At the HSE06 hybrid DFT level, a neutral Te vacancy (site 1 of 2) in Y6Si2PTe3 (space group C2/m) (36-atom cell) shows a density of electronic states g(E) within roughly 0.4 eV on either side of the Fermi level of 0.254 states/eV per atom.
At the HSE06 hybrid DFT level, H substituting for O (4-fold site) in wolframite-type InVO4 (space group P2/c) (1 in 32) (remark: doubtful: the cells may differ in a second way, such as a distortion that only some of them made, so their differences needn't come from the stated change) shows an energy of substitution of 1.98 eV.
According to DD-r2SCANH, neutral v$_{S}$ (site 3 of 4) in MgZn$_7$S$_4$Se$_4$ (space group P3m1, trigonal) (48-atom supercell) has a calculated largest eigenvalue gap in the neighborhood of the Fermi level of 2.854 eV and a calculated energy separation between the highest filled and lowest empty states of 2.854 eV.
According to r2SCAN meta-GGA, Mo$_{V}$ in Ca$_2$VIr$_3$ (space group P6$_3$/mmc, hexagonal) (1 out of 6) has an a-axis length of 5.534 Å, a unit-cell parameter c of 7.967 Å, a ⟨d⟩ from the doped site to its 6 NNs of 2.600 Å and a ΔV$_{atom}$/V$_{atom}$ of 0.573 %.
At the r2SCAN+rVV10 level, Cu$_4$Zn$_3$Al$_2$ (space group P-3m1, trigonal) shows a density of electronic states g(E) within roughly 0.2 eV on either side of the Fermi level of 0.160 states/eV per atom.
At the HSE06 hybrid DFT level, Fe substituting for Si in Ta2Si (space group I4/mcm) (1 in 8) shows a density of electronic states g(E) within roughly 0.4 eV on either side of the Fermi level of 0.419 states/eV per atom.
According to DFT (PBEsol), Ge substituting for Si (next to 4 Hf, 2 Si and 3 Zr) in HfZrSi2 (space group Amm2) (1 in 12) has a density of electronic states g(E) within roughly 0.4 eV on either side of the Fermi level of 0.319 states/eV per atom.
At the N12 level, La$_4$SbSe$_2$S (space group Fmmm, orthorhombic) (remark: doubtful: it includes the strain energy of another functional's geometry) shows an excess enthalpy over a mechanical mixture of Pmmm La$_4$SbSe$_3$ and Pmmm La$_4$SbS$_3$ of 8.432 meV/atom.
At the r2SCAN meta-GGA level, P_Se in Pb3SSeTe (space group P21/m) (1 in every 4 substituted) shows a calculated largest eigenvalue gap in the neighborhood of the Fermi level of 0.979 eV and a calculated energy separation between the highest filled and lowest empty states of 0.000 eV.
At the WC level, Sc$_2$Pt$_5$Zn (100) (space group Pbam, orthorhombic) (5.6 Å thick layer) (remark: doubtful: it includes the strain energy of another functional's geometry) shows a surface energy per unit area of 2.28 J/m2.
According to HSE06 hybrid DFT, neutral v$_{Y}$ (site 2 of 3) in Y$_4$As$_3$Te (space group Pmmm, orthorhombic) (supercell size: 32 atoms, reference: pure elements) (remark: doubtful: it includes the strain energy of another functional's geometry) has an E$_f$ of 3.70 eV.
At the DFT (PBEsol) level, Zn substituting for Ga (site 1 of 3) in Ga3Al5P8 (space group R3m) (1 in 9) shows a calculated largest eigenvalue gap in the neighborhood of the Fermi level of 1.042 eV and a calculated energy separation between the highest filled and lowest empty states of 0.000 eV.
At the DFT (PBEsol) level, Ta$_4$IrC$_2$ (space group P2$_1$/m, monoclinic) shows a density of electronic states g(E) within roughly 0.4 eV on either side of the Fermi level of 0.480 states/eV per atom.
At the HSE06 hybrid DFT level, Pd substituting for Ni (site 1 of 2) in Ni3Al2 (space group Fdd2) (1 in 18) shows a density of electronic states g(E) within roughly 0.4 eV on either side of the Fermi level of 0.357 states/eV per atom.
According to DFT (PBEsol), Cr$_{Pt}$ in L12 PtCu$_3$ (1 out of 8) has a spin polarisation near the Fermi level of 8.60 %, a total spin magnetic moment of the cell of 4.383 μB and a maximum local spin moment of 3.291 μB.
According to vdW-DF-cx, Ir$_4$Ga$_3$Al (space group P4/mmm, tetragonal) has a density of electronic states g(E) within roughly 0.4 eV on either side of the Fermi level of 0.313 states/eV per atom.
According to MS1, YPdAl (space group Pnma) has a calculated band-gap energy of 0.00 eV.
At the DFT (PBEsol) level, OsBiSe (010) (space group P2$_1$/c, monoclinic) (9.6 Å thick layer) shows a surface energy per unit area of 1.09 J/m2.
According to r2SCAN meta-GGA, O substituting for N (next to 3 Al and 1 Sc) in ScGaAlN3 (space group P63mc) (1 in 18) has an energy of substitution of -0.87 eV.
At the rev-vdW-DF2 level, Mg$_2$Rh$_5$B$_4$ (space group Fmmm, orthorhombic) (remark: doubtful: it includes the strain energy of another functional's geometry) shows an E$_f$ of -0.33 eV atom⁻¹.
According to HSE06 hybrid DFT, FeIr$_4$Co$_3$ (space group C2/m, monoclinic) has a density of electronic states g(E) within roughly 0.4 eV on either side of the Fermi level of 0.555 states/eV per atom, a spin polarisation near the Fermi level of 7.98 % and a maximum local spin moment of 3.552 μB.
At the PET-OMat-S+D3(BJ) (machine-learned potential) level, Al$_3$Ga$_2$N$_3$As$_2$ (space group C2, monoclinic) shows a V/N of 14.8 Å3/atom.
At the TM level, the (100) surface of Cu4Al (space group P21/m) (8.4 Å film) (remark: doubtful: it includes the strain energy of another functional's geometry) shows a surface energy per unit area of 2.11 J/m2.
According to DFT (PBEsol), TiTaO$_4$ (001) (space group P2/c, monoclinic) (7.5 Å thick layer) has a total magnetic moment per atom of 0.17 μB/atom.
At the r2SCAN meta-GGA level, Ag$_2$SbF$_8$ (001) (space group C2/m, monoclinic) (8.8 Å thick layer) shows a surface energy per unit area of 0.22 J/m2.
At the r2SCAN+rVV10 level, the (100) surface of V5Ir (space group Cmmm) (4.3 Å film) shows an E$_{vac}$ − E$_F$ of 4.75 eV.
At the HSE06 hybrid DFT level, Cu$_2$CdSiTe$_4$ (space group Pmn2$_1$, orthorhombic) shows an E$_f$ of -0.31 eV atom⁻¹.
At the HLE16 level, Be$_{Mg}$ in MgHg$_2$Zn$_2$Se$_5$ (space group I-4m2, tetragonal) (1 out of 5) shows a calculated largest eigenvalue gap in the neighborhood of the Fermi level of 1.459 eV and a calculated energy separation between the highest filled and lowest empty states of 1.459 eV.
According to DFT (PBEsol), Nb$_{Si}$ in β-Si$_3$N$_4$ (x_Nb = 4.17%) has a calculated largest eigenvalue gap in the neighborhood of the Fermi level of 2.126 eV and a calculated energy separation between the highest filled and lowest empty states of 0.457 eV. In experiments on undoped Si3N4 (amorphous), the band gap is 4.8 eV (photoelectron spectroscopy).
According to HSE06 hybrid DFT, a neutral Cu vacancy in ZrCu4Zn (space group F-43m) (24-atom cell, from the pure elements) (remark: doubtful: it includes the strain energy of another functional's geometry) has an E$_f$ of 1.06 eV.
According to mBEEF, Sc$_3$AlO$_6$ (space group Cmc2$_1$, orthorhombic) (remark: doubtful: it includes the strain energy of another functional's geometry) has an E$_f$ of -3.66 eV atom⁻¹.
According to MS0, HfZrCoSi$_2$ (100) (space group I-4m2, tetragonal) (7.6 Å thick layer) (remark: doubtful) has an E$_{vac}$ − E$_F$ of 4.08 eV.